First-principles data

formula	space group	system	method	remark	isotropically averaged lattice contribution to the thermal conductivity at room temperature (DFT+U, r2SCAN functional) [W/mK]	lowest directional κ_L at room temperature (r2SCAN+U, phonon BTE) [W/mK]	κ_lat anisotropy ratio (max/min) at room temperature from BTE calculations using r2SCAN with a Hubbard U correction
MgMn2Ga2O8	Imm2	temperature: 300	Boltzmann equation in r2SCAN+U	without scattering by spins	18.13	17.16	1.14
Gd3CuO6	P-1	temperature: 300	Boltzmann equation in r2SCAN+U	without scattering by spins	3.77	3.13	1.32
Mn2Sn3O8	P6_3mc	temperature: 300	Boltzmann equation in r2SCAN+U	without scattering by spins	8.51	5.13	1.99
MnAl2O4 spinel	Fd-3m	temperature: 300	Boltzmann equation in r2SCAN+U	without scattering by spins	18.79	18.79	1.00